elementary step *Zn(C2H5)2 + *MoOF4 → *Zn(C2H5)2F + *MoOF3 on the Mo(110) surface; r²SCAN+rVV10//rev-vdW-DF2 (remark: the same calculation in rev-vdW-DF2 missed its lab check; the barrier may be too low, as DFT didn't follow the whole path); activation energy Ea (reference: reactants adsorbed separately) 0.29 eV
reaction Ir(EtCp)(CO)2* + H* → Ir(CO)2* + EtCpH* on Ir(111), EtCpH: 1-ethylcyclopentadiene; r²SCAN+rVV10//rev-vdW-DF2 (remark: the same calculation in rev-vdW-DF2 missed its lab check; the saddle is only one stage's, and another may be higher; DFT didn't follow the whole path); activation energy Ea (reference: reactants adsorbed separately) 1.54 eV
the reaction cyclo[CCCH2CH2CCCH2CH]* + O* → cyclo[CCCH2CH2CCCHCH]* + OH* on Ru(0001); RPBE//rev-vdW-DF2; activation energy Ea (reference: reactants adsorbed separately) 1.67 eV
c-[C(CH2CH3)(O)CHCHCHCH]* + O* → c-[C(CH2CH3)(O)CHCCHCH]* + OH* on Rh(211); rev-vdW-DF2 (remark: this method missed its lab check; a lower minimum lies just before the saddle); activation energy Ea (reference: reactants adsorbed separately) 0.89 eV